DFT results

V2B2C [R-3m], (01-15) surface by r2SCAN => surface energy 1.60 J/m²